Calculated properties

## the gas-phase reaction ZrCl3(OCH2CF3) → ZrCl3 + OCH2CF3
PBE0-D3(BJ) results
R(Zr-O_LG) in the reactant, LG = leaving group: 1.883 Å
summed Wiberg-Mayer bond order to the departing ligand: 1.08
relaxed stretching force constant of the bond being broken: 425 N/m
Bader fragment charge of the leaving ligand before dissociation: -0.60 e
vertical electronic dissociation energy (unrelaxed fragments): 504 kJ mol⁻¹